Computed values

When La3ZnSn3 in C2/m is calculated with r2SCAN, the states at Fermi level with spin-orbit coupling is 0.61 per eV per atom.